First-principles data

compound, case, method, remark, result
step Rh(CH3NC(CH3)NCH2)* → Rh* + CH3NC(CH3)NCH2* on the Al/Rh-terminated RhAl(110) surface, -, optB88-vdW//rev-vdW-DF2, this method puts whole depositions too far uphill, ΔrE for separately adsorbed species -0.01 eV
H-covered Si(110), "reaction SiCl4(g) + H* → SiCl3* + HCl(g) (exchange with a surface group; the two bonds swap partners) at a surface Si atom, 1.25 nm² cell", transition-state theory on ωB97M-V//r2SCAN+rVV10 with a CCSD(T) cluster correction, not checked against measurements; another reaction may be faster, "log k (base 10, s⁻¹) referenced to the adsorbed state, T = 800 °C -1.3; log k (base 10, s⁻¹) referenced to the adsorbed state, T = 1000 °C 0.9"
amorphous InGaZnO4 of low density (5.53 g/cm³), "O atom (bonded to 1 In, 1 Ga and 1 Zn; to 1 In, 1 Ga and 2 Zn without the defect; 2.54 Å from the defect) at an O vacancy holding one H (charge +1; as H on metal; the missing O was bonded to 2 In and 1 Ga; nearest metals In at 2.0 Å, In at 2.2 Å, Ga at 2.9 Å, Ga at 3.1 Å and Zn at 3.2 Å)", r2SCAN meta-GGA, such values missed their lab check; a learned potential made the glass, ¹⁷O NMR quadrupolar coupling parameter C_Q 4.98 MHz; quadrupolar asymmetry parameter ηQ 0.71
sinoite (Si2N2O), "pair made of a nitrogen vacancy and interstitial hydrogen, charge +1, spin 1/2, about C1 symmetry, nucleus: N with 3 Si at 1.70 to 1.73 Å, 3.17 Å from the atom with the most spin", PBEsol on HSE06 geometries, this charge is never the stable one, ¹⁴N isotropic hyperfine coupling constant 15.2 MHz; ¹⁴N anisotropic hyperfine constant b (A∥ = a + 2b) 2.69 MHz; CQ(¹⁴N) -2.06 MHz; spin density integrated over the atom's Voronoi cell 0.055 electrons
"free-standing α-Ga2O3 in the corundum structure (R-3c, (01-12) slab, thickness = 10 cation layers)", "indices defined for lattice constants 5.0, 5.0, 13.4 Å, nothing adsorbed", r2SCAN+rVV10, not checked against measurements, "out-of-plane distance between metal-ion layers 1 and 2, numbered from each free surface and averaged over the two 1.378 Å; out-of-plane distance between metal-ion layers 2 and 3, numbered from each free surface and averaged over the two 2.167 Å; out-of-plane distance between metal-ion layers 3 and 4, numbered from each free surface and averaged over the two 1.513 Å; out-of-plane distance between metal-ion layers 4 and 5, numbered from each free surface and averaged over the two 2.103 Å; out-of-plane distance between metal-ion layers 5 and 6, numbered from each free surface and averaged over the two 1.529 Å"
Ti impurity at the coincidence interface of (111)-oriented Cu and (0001)-oriented Ru, "one solute atom per 0.72 nm², with Ru strained -2.7% and -2.7% to fit a 13:12 surface-cell match at 16.1° rotation", DFT (PBEsol), "the same calculation in r2SCAN missed its lab check; an idealized interface, with no sites tried inside the Ru; the conductor would break within itself first", "effect of solute on work of separation, per solute atom, Rice-Wang (positive = cohesion-enhancing, negative = embrittling), Cu-side fracture surface carrying the solute 0.77 eV"
adsorbed SiH2F2 on Si-terminated tetragonal MoSi2(112), -, optB88-vdW//rev-vdW-DF2, the same calculation in rev-vdW-DF2 missed its lab check on binding energies, "harmonic ΔG_ads at 200 °C, 10 Pa 0.78 eV; harmonic ΔG_ads at 300 °C, 10 Pa 0.99 eV; harmonic ΔG_ads at 400 °C, 10 Pa 1.20 eV"
"Ru growth on Ru(0001) by thermal ALD, half-cycle A: RuH2(PF3)4, half-cycle B: O2", "doses: 10 Pa for 2 s then 100 Pa for 10 s, with 5 s purges", a mean-field microkinetic model on r2SCAN+rVV10//rev-vdW-DF2 (worse than guessing on published processes), "this model missed its lab check; unlimited, CVD-like growth from an endless supply of gas, with solid RuO2 favoured; the precursor alone deposits more if its residues can form a compound", net Ru growth per cycle at 300 °C 0.21 atoms/nm²
amorphous Ga-Zn oxide (Ga:Zn = 5:1), "Ga atom (with a share of the trapped electrons; neighbours O at 1.90, 1.98 and 1.98 Å; nearest metal Ga at 2.58 Å; 1.62 Å from the defect) at an O vacancy (charge 0; the missing O was bonded to 2 Ga and 1 Zn; nearest metals Ga at 1.6 Å, Ga at 1.8 Å, Zn at 2.5 Å, Ga at 3.0 Å and Ga at 3.3 Å)", HSE06 on r2SCAN geometries, such values missed their lab check; a learned potential made the glass, nuclear quadrupole coupling constant C_Q of ⁷¹Ga 32.8 MHz; quadrupolar asymmetry parameter ηQ 0.41
prereaction complex for MoF6(g) + Si(NH2)4(g) → Mo(NH2)F5(g) + SiF(NH2)3(g), singlet; second reactant: a molecular model of an amino group; surface modeled: silicon nitride, PBE0-D3(BJ)//ωB97X-D3(BJ), not checked against measurements, 298 K enthalpy referenced to the isolated reactants -57.4 kJ/mol
"dried amorphous SiO2, with strained, exposed Si and 1.4 free OH per nm²", "surface Si atom (bonded to 4 O, and to N of the adsorbate; 1.5 Å below the adsorbate-free surface's top heavy atom) beside intact adsorbed imidazole, coverage 0.69 per nm²", r2SCAN ΔSCF on r2SCAN+rVV10 geometries, "its lab check passed, but had no case like this; one small patch, and a learned potential made the glass; the surface is metastable, as it has a lower form", "EB(Si 2p3/2) (adsorbate-free surface E_vac = 0, calibrated to one experimental line) 109.18 eV; ΔBE(Si 2p3/2) vs. the substrate peak 0.37 eV; initial-state component of the Si 2p3/2 binding energy shift with respect to the substrate line 0.64 eV; final-state component of the Si 2p3/2 CLS (referenced to the substrate line) -0.27 eV"
AlClF2 on the Al-terminated (100) surface of RuAl, -, detailed balance with unit sticking on optB88-vdW//rev-vdW-DF2, the same calculation in rev-vdW-DF2 missed its lab check on binding energies, log10(kd/s⁻¹) for desorption at 200 °C -11.9; log10(kd/s⁻¹) for desorption at 300 °C -6.8; log10(kd/s⁻¹) for desorption at 400 °C -3.2